Simulation summary

Compound; Symmetry; System; Theory; Remark; Result
bare Ru(0001) surface; -; "band of the antisymmetric deformation of CH3 bonded to N (mixed with the umbrella of CH3 bonded to N; the higher in wavenumber of 2 such; 2 modes per cell) at the reacting site before the step NMe2* → NMe* + CH3* (earlier: NMe2 is adsorbed alone), cell covering 1.0 square nanometres"; r²SCAN+rVV10; such values missed their lab check in r2SCAN+rVV10; "harmonic wavenumber (intensity-weighted mean) 1489 cm-1; harmonic wavenumber with D in place of H 1123 cm-1"
gaseous HfF3(NCMe); -; name: (acetonitrile)trifluorohafnium; ωB97M-V//ωB97X-D3(BJ); "not checked against measurements; a species has a lower, rearranged form"; adiabatic electron affinity 2.11 eV
BaTiO3; P4mm, No. 99; tetragonal perovskite, (011)[100] shear, other stresses relaxed; RPBE; "not checked against measurements; in r2SCAN the structure is unstable, or nearly so, even before it's strained; the structure may change to another form before the highest stress; earlier instabilities weren't tested; the crystal gives way abruptly"; engineering shear strain at the peak stress 11.4 %
a-InGaZnO (In:Ga:Zn = 2:1:3); -; "Ga atom (neighbours O at 1.90, 1.91, 1.92, 1.98 and 2.14 Å; nearest metal Zn at 2.78 Å), quenched, defect-free, sample ID 7"; HSE06 ΔSCF on r²SCAN geometries; "not checked against measurements; a learned potential made the glass"; core-level Ga 2p binding-energy shift (relative to its element's mean in the defect-free film) 0.14 eV
ZrO2 (polar orthorhombic Pca2₁) doped with Ga on 6.25% of the cation sublattice and charge-balanced by vacancies on 1.56% of O sites; -; Zr30Ga2O63 SQS (one configuration), (111) film strained biaxially by -1%, collective polarization reversal with role reversal of polar and spacer layers; r2SCAN meta-GGA; "not checked against measurements; the polar phase is strongly distorted"; "switching barrier 18.8 meV per formula unit; energy of the reversed state relative to the start, with the dopants left in place 15.7 meV per formula unit; spontaneous polarization (half the charge switched along c) 35.5 μC/cm²"
Al2O3 on As-terminated In0.5Ga0.5As(001); -; "O atom (bonded to 3 Al at 1.80 to 1.84 Å; 3.0 Å from the defect's centre; 1.8 Å into the amorphous Al2O3 from the interface) at an As dangling bond (backed by one Al, one Ga and one In) with O in place of the As (charge 0; 0.7 Å into the In0.5Ga0.5As from the interface) in a stack"; HSE06 ΔSCF; "atoms' shifts narrowly missed their lab check; one small model of the interface; the alloy is an ordered stand-in"; core-level O 1s binding-energy shift (relative to the same atom without the defect) -0.31 eV
rutile GeO2 (P42/mnm) with Mo/(Mo+Ge) = 6.25% (2.2×10²¹ cm⁻³); -; without spin-orbit coupling, periodic arrangement of neutral dopant atoms, undoped bulk r2SCAN cell dimensions; TASK on r²SCAN geometries; not checked against measurements; "calculated mean energy of the third-lowest majority-spin Mo d level in the gap (above the valence band edge) 2.88 eV; calculated bottom of the third-lowest majority-spin Mo d level in the gap (above the valence band edge) 2.83 eV; calculated top of the third-lowest majority-spin Mo d level in the gap (above the valence band edge) 2.91 eV; filling of the third-lowest majority-spin Mo d level in the gap 0.0 %; share on Mo of the third-lowest majority-spin Mo d level in the gap 76 %"
diamond(111), with one H on each top C atom, after adsorbing 2.3 HF per nm²; -; simulation cell with a 0.88 nm² cross-section parallel to the surface; r²SCAN+rVV10; a rebuilt layer, which a real surface needn't reach; "mean Bader charge (added F bonded to 1 C) -0.66 e; mean F-C bond length (added F bonded to 1 C) 1.497 Å"
alpha-quartz SiO2; -; Hf substituting for Si adjacent to Sn substituting for Si (Hf_Si–Sn_Si), charge -1, spin 1/2, about C1 symmetry, nucleus: Hf with 4 O at 1.87 to 1.94 Å, part of the defect, 3.49 Å from the atom with the most spin; DD-PBE0 on HSE06 geometries; a lower, rearranged state exists; net spin on the atom (in its Voronoi cell) 0.001 electrons
CH2NH* → CH2* + NH* on Al-terminated Ni2Al3(10-11); -; -; rev-vdW-DF2; -; "C-N distance in the transition state (breaking bond) 2.24 Å; magnitude of the transition state's imaginary frequency (rigid slab) 398 cm-1; net Bader charge on the adsorbate in the transition state -2.10 e; zero-point correction to the forward barrier -0.13 eV"
amorphous Ga-Zn oxide (Ga:Zn = 1:1); -; "Zn atom (bonded to 4 O; 3.73 Å from the defect) at interstitial H (charge -1; as H on metal; nearest metals Zn at 1.6 Å, Ga at 2.1 Å, Ga at 2.4 Å, Zn at 3.0 Å and Zn at 3.1 Å)"; r2SCAN meta-GGA; "not checked against measurements; a learned potential made the glass; usually not the lowest form at this charge; without the cell's charged background, about 0.2 eV higher per unit of positive charge; with the core hole its sign may differ"; "initial-state Zn 1s binding-energy shift (relative to its element's mean in the defect-free film) 0.27 eV; initial-state Zn 1s binding-energy shift (relative to the same atom without the defect) -0.04 eV"
gaseous Mo(NCMe)2; -; name: bis(acetonitrile)molybdenum; B2GP-PLYP-D3(BJ)//ωB97X-D3(BJ); not checked against measurements; "vertical ionization energy 7.46 eV; adiabatic ionization energy (the cation is rearranged) 5.31 eV; vertical electron affinity 0.88 eV"
CH3C(CH2)CH2* → CH2CCH2* + CH3* on the Al/Cu-terminated η2-CuAl(001) surface, indexed with b < c < a; -; -; harmonic transition-state theory on RPBE//rev-vdW-DF2; -; "log10 of the forward rate constant in s⁻¹ (200 °C) -6.4; log10 of the forward rate constant in s⁻¹ (300 °C) -3.1; log10 of the forward rate constant in s⁻¹ (400 °C) -0.7; log10 of the backward rate constant in s⁻¹ (300 °C, per site at unit coverages) -4.8"
loss of one H atom from adsorbed CH3OH to the Mo(321) surface, leaving CH3O* and H*, at a bromine precoverage of 6.3 atoms per nm²; -; 1.11 nm² of surface per periodic cell; harmonic transition-state theory on rev-vdW-DF2; "this method missed its lab check on clean surfaces' barriers; any barrier to entering the layer is left out"; log10 of the reaction probability per collision from the gas (300 °C, if the layer doesn't block it) -0.1
zinc-blende InP; F-43m; P on In's site next to Se on P's site, charge +1, C3v symmetry, local vibrational mode: the 2nd highest of 5; RPBE at r²SCAN's lattice; may lie within the host's longitudinal optical band; harmonic wavenumber (64-site cell, one k-point) 362 cm-1
reactant complex of the gas-phase abstraction Ni(tmeda)Cl2 + NH2 → Ni(CH3N(CH3)CH2CHN(CH3)CH3)Cl2 + NH3; -; "doublet; tmeda: tetramethylethylenediamine"; ωB97X-D3(BJ); spin-contaminated; "C-H distance (bond that the reaction breaks) 1.10 Å; C-H Mayer bond order (bond that the reaction breaks) 0.92; N-H distance (bond that the reaction forms) 2.97 Å; N-H Mayer bond order (bond that the reaction forms) 0.00"